DFT results

* HCl-adsorbed rutile GeO2(110) (surface density 2.8 HCl nm⁻², no preadsorbed species), 1.07 nm² supercell: r²SCAN+rVV10 (remark: sensitive to the slab's thickness) mean Bader charge (added Cl bonded to 1 Ge) -0.58 e, mean Cl-Ge bond length (added Cl bonded to 1 Ge) 2.243 Å